{"formula": "(221) Fe2GaZn surface", "sg": "P4/mmm", "xc": "r2SCAN", "surface energy σ [J/m^2]": 1.7}
{"formula": "(01-12) Fe6TaW surface", "sg": "R-3m", "xc": "r2SCAN", "surface energy σ [J/m^2]": 2.7}